Calculated properties

Hf1 S6 Ta1 Zr1, phosphorus on the sulfur site (next to 1 Hf and 2 Zr) in a sheet, 1-in-18 replacement by BEEF-vdW => vacuum work function 5.56 eV
Cr1 Hf2 Si2 [P4/mbm, No. 127], (100) surface plane, 12.8 Å thin film by DFT-r2SCAN (remark: doubtful) => vacuum work function 3.74 eV